Computed values

r2SCAN meta-GGA predicts that a Ga atom (bonded to 4 O at 1.84 to 1.87 Å) (the 3rd highest in coupling of 3 such) in amorphous form of InGaZnO₄ (defect-free, melt-quenched sample 8) (remark: such values missed their lab check; a learned potential made the glass) has a nuclear quadrupole coupling constant C_Q of ⁷¹Ga of -9.1 MHz and a quadrupolar asymmetry of 0.56.
GGA-PBEsol gives interstitial Si in diamond-cubic Ge (Fd-3m) (neutral) (remark: from a small supercell, whose images affect the defect strongly) a nearest-neighbor Si–Ge distance of 2.41 Å, a 2nd shortest Si-Ge interatomic distance around Si of 2.56 Å, a d(Si–Ge) for the 3rd–4th nearest Ge atoms of 2.59 Å and a 5th to 7th shortest Si–Ge interatomic distance of 2.97 Å.
r²SCAN + a Boltzmann size-effect model gives Ni2ScAl (Fm-3m) ((110) top surface, current along [1-10], single crystal with fully diffuse surfaces) (remark: not checked against measurements; its bulk resistivity comes from a calculation that missed its lab check) a resistivity of a 5 nm wide square wire at 295 K of 35.1 μΩ-cm, a resistivity of a 10 nm wide square wire at 295 K of 23.7 μΩ-cm and a resistivity of a 20 nm wide square wire at 295 K of 18.2 μΩ-cm.
detailed balance with unit sticking on optB88-vdW//rev-vdW-DF2 predicts that CH3CH(CH3)CH3 adsorbed on Mo/N-terminated β-Mo2N(001) (remark: the same calculation in rev-vdW-DF2 missed its lab check on binding energies) has a log10 k_des (s⁻¹) at 200 °C of 9.1, a log10 k_des (s⁻¹) at 300 °C of 10.2 and a log10 k_des (s⁻¹) at 400 °C of 10.9.
HISS gives an unsaturated bond on a Si atom bonded to three other Si atoms, close to the interface of Al₂O₃ on Si(001) (0.9 Å into the Si from interface 1, the upper (001) face of Si against Al2O3, total charge 0, reaction: Si-H + H2O → Si-OH + H2) (remark: one path at one site in one model; a route with other bond changes is lower; an end point may not be fully relaxed; more than one step, with one saddle converged; not checked against measurements) a forward barrier height of 0.76 eV.
r2SCAN meta-GGA predicts that an O vacancy defect in rutile tin dioxide (lowest-energy configuration for each charge state) (remark: not checked against measurements) has a lowest principal elastic dipole moment at charge +2 and EF = Ev (positive sign: defect expands the lattice) of -8.0 eV, an intermediate principal double-force moment of the defect (elastic dipole, positive = expansive), charge +2, Fermi level at the top of the valence band of 6.4 eV and a P_max(q = +2, EF = E_VBM), largest eigenvalue of the elastic dipole tensor (positive = expansion) of 8.8 eV.
RPBE ΔSCF on r²SCAN+rVV10 geometries predicts that a Cl atom (bonded to Si, and to Ru of the surface; Cl-Si 2.39 Å, Cl-surface Ru 2.41 Å; one of 2 alike) of intact adsorbed Si2Cl6 on Ru(0001)-p(2×2)-O (θ = 1/4, hcp sites) (coverage 0.99 × 10¹⁴ cm⁻²) (remark: its lab check passed, but had no case like this; at best metastable, as a reacted form is lower) has a Cl 2p3/2 BE (vs. EF, one-point calibration to experiment) of 198.32 eV.
PBEsol on r²SCAN+rVV10 geometries predicts that a polar tetragonal (P4mm) PbTiO₃(001) slab between the (001) faces of two short-circuited vanadium electrodes (single-domain TiO₂-terminated slab, 17 cation layers thick, bcc V constrained to the slab's in-plane lattice, abrupt contacts) (remark: not checked against measurements; the electrode is strained by up to 7.9%; sensitive to the k-mesh; carriers spilled into the film in r2SCAN+rVV10, so barriers and fields reflect a pinned band edge, not the interface) has an out-of-plane electric field in the film (negative when opposite to the polarization) of -0.9 MV/cm.
ωB97M-V//ωB97X-D3(BJ) gives the Cl⁻ + TaOCl⁺ ion-pair channel of gas-phase TaOCl₂ under electron impact (remark: not checked against measurements) a thermochemical threshold at 0 K of 9.64 eV.
PBEsol (partly with r²SCAN force constants) + T-matrix and Boltzmann transport gives Gd replacing Ga in zinc-blende gallium arsenide (F-43m, #216) (neutral charge state) (remark: the same calculation in r2SCAN missed its lab check; from a small supercell, whose images affect the defect strongly) a lattice thermal conductivity κL (300 K, 1e17 defects/cm³) of 35.7 W m-1 K-1, a lattice thermal conductivity (LTC) with 1 × 10^18 defects/cm^3 at T = 300 K of 34.4 W m-1 K-1, a κ_lat(300 K) at a defect concentration of 1×10¹⁹ cm⁻³ of 28.0 W m-1 K-1, a 300 K lattice thermal conductivity at a defect density of 1E20 cm-3 of 16.1 W m-1 K-1 and a phonon heat conductivity for 1 × 10²¹ defects per cubic centimeter at 300 K of 6.73 W m-1 K-1.
transition-state theory on HSE06-D3(BJ)//r²SCAN+rVV10 predicts that 3-hexyne adsorbed on hydroxylated (-111) surface of monoclinic ZrO₂, with 4.5 bridging OH groups per nm² (1.33 nm² of surface per supercell) (remark: not checked against measurements) has an Arrhenius desorption activation energy of the intact molecule at 250 °C of 0.85 eV, a log10 k_des (k_des in s⁻¹) for desorption of the intact molecule at 150 °C of 6.9, a log10 k_des (k_des in s⁻¹) for desorption of the intact molecule at 250 °C of 8.9, a log10 k_des (k_des in s⁻¹) for desorption of the intact molecule at 350 °C of 10.2 and a log10 k_des (k_des in s⁻¹) for desorption of the intact molecule at 450 °C of 11.1.
harmonic transition-state theory on rev-vdW-DF2 gives the reaction SiCl2I2* → SiCl2I* + I* on Mo/Si-terminated tetragonal MoSi2(110) (remark: this method missed its lab check on barriers; the barrier may be too low, as DFT didn't follow the whole path) a log10 of the forward rate constant in s⁻¹ at 200 °C of 9.4, a log10 of the forward rate constant in s⁻¹ at 300 °C of 9.9, a log10 of the forward rate constant in s⁻¹ at 400 °C of 10.3, a common logarithm of the rate constant of the back reaction in s⁻¹ per site, at 300 °C and unit coverages of 4.3 and a base-10 logarithm of the reactive sticking coefficient at 300 °C of 0.0.
r²SCAN-D4//PBE0-D3(BJ) predicts that the gas-phase reaction Ni(acac)2 → Ni(acac)(CH3) + CH3C(O)CHCO (acac: acetylacetonate) (remark: not checked against measurements; the program warned about an electronic state; a ground state's spin is unsure) has a molar enthalpy of reaction at 298 K of 298.6 kJ mol⁻¹.
dielectric-dependent r²SCAN hybrid on r²SCAN geometries predicts that the undissociated 60° dislocation in cubic BP (boron phosphide) (F-43m, #216) (Burgers vector 1/2⟨110⟩, line along ⟨110⟩, glide plane (111), core structure: glide set, with a 5/7 ring and a single period, dipole array with cores 16 Å apart) (remark: the same calculation in HSE06 missed its lab check; the cell has little or no gap, so it may not be converged; an electronic state is unsure) has an E_HOMO − E_VBM(bulk) over both dislocation cores, with bulk Eg = 2.0 eV of 0.84 eV and an E_LUMO − E_VBM(bulk), lowest over both cores (bulk Eg = 2.0 eV) of 1.04 eV.
binary-encounter-Bethe (BEB) theory on Hartree-Fock orbitals with an ωB97M-V threshold gives gaseous RhMe(CO)3 (name: tricarbonyl(methyl)rhodium) (remark: not checked against measurements; Hartree-Fock's electronic state may differ from DFT's) a maximum total electron ionization cross section σ_max of 15.8 Å² and an electron energy at the peak of the ionisation cross section of 88 eV.
ωB97M-V//ωB97X-D3(BJ) predicts that the gas-phase dissociation Mo(PhEt)(CO)3⁺ → Mo(CO)3⁺ + PhEt (PhEt: ethylbenzene) (remark: not checked against measurements) has a reaction energy for dissociation at 0 K of 3.68 eV.
ωB97M-V/C-PCM//B3LYP-D4 with no outer waters predicts that the aqueous equilibrium [Zn(H2O)6]²⁺ + C7H5O2⁻ ⇌ [Zn(C7H5O2)(H2O)5]⁺ + H2O (ligand, in any protonation state: benzoate) (remark: the same calculation in ωB97M-V/SMD missed its lab check) has a log₁₀ K_bind (25 °C) of 10.6.
transition-state theory on rev-vdW-DF2//r²SCAN+rVV10 gives the reaction SiH3(NiPr2) → SiH2(NiPr2)* + H* (SiH3(NiPr2) = (diisopropylamino)silane) at a full inhibitor layer of (dimethylamino)trimethylsilane (bound by SiMe3(NMe2) → SiC5H14N* + ½ H2; 2.0 per nm²), less one molecule per cell, on Mo(110) (clean surface) (surface cell area 1.54 nm², p = 10 Pa) (remark: not checked against measurements; an upper limit; with estimated vibrations) a log10 of the reactive sticking coefficient at 250 °C of 0.0.
DLPNO-CCSD(T)/CBS//B3LYP-D4 plus ωB97M-V/SMD solvation gives the SiHF₂-SiH₃ + HO₂⁻ reaction in water (Si–Si bond oxidation, silicon cluster model) (reactants plus 3 explicit H2O, etchant conc. 1 M, multistep oxidative route) (remark: this method missed its lab check; the vibrations don't confirm a saddle) a Gibbs energy of the third transition state relative to the separated reactants (Si-O forms and Si-O breaks, 25 °C) of 18.8 kJ/mol.
HSE06 on r²SCAN+rVV10 geometries gives the K_Li defect at the (11-20) 180° domain wall in R3c LiNbO₃ (Y wall, defect charge 0, fractional position (0.25, 0.25, 0.25) in the non-polar parent's rhombohedral cell, areal density one defect per 82 Å²) (remark: not checked against measurements) a binding energy of the defect to the domain wall, positive for attraction of 0.088 eV and an absolute value of the defect energy difference between the two domains of 0.001 eV.
r2SCAN meta-GGA predicts that monoclinic (P21/c) Hf₀.₅Zr₀.₅O₂ with La on 3.12% and Sc on 3.12% of cation sites and compensating vacancies on 1.56% of O sites (zero stress, one Hf₁₅Zr₁₅LaScO₆₃ special quasirandom structure (SQS)) (remark: not checked against measurements) has a mean optical dielectric constant of 4.67.
HISS gives the N_O defect in a-In-Ga-Zn-O with a cation ratio of In:Ga:Zn = 4:1:1 (mean over sites, Fermi level at the conduction band minimum, against ½N₂ and ½O₂) (remark: a learned potential made the glass; not checked against measurements, and a related check on crystals missed; a single hole may be bound too weakly) a formation energy in charge state 0 of 4.87 eV.
ωB97M-V/SMD//B3LYP-D4 gives the third transition state in the aqueous cleavage of the Ge-Ge bond of Ge(GeH3)(OH)2-GeH3 (a cluster model of germanium) by HF with H3O⁺ (3 further explicit waters, etchant at 1 mol/L, its parts already together, associative path; at this point: 2 H transfers) an IAO charge on the central Ge atom of 1.39 e and an IAO-derived partial atomic charge on the Ge being displaced of -0.27 e.
RPBE + transition-state theory with r²SCAN vibrations predicts that atomic Al adsorbed on an L1_2 Al₃Sc(100) slab ending in a mixed Al–Sc layer (unreconstructed, termination with the lowest surface energy) (remark: the same calculation in r2SCAN missed its lab check on pure metals' adatoms) has a log₁₀(Dd / cm² s⁻¹) at 300 °C of -3.4, a log10(δD_s / cm³ s⁻¹) at 100 °C, stoichiometric crystal of -26.4, a log10(δD_s / cm³ s⁻¹) at 300 °C, stoichiometric crystal of -20.2 and a log10(δD_s / cm³ s⁻¹) at 400 °C, stoichiometric crystal of -18.5.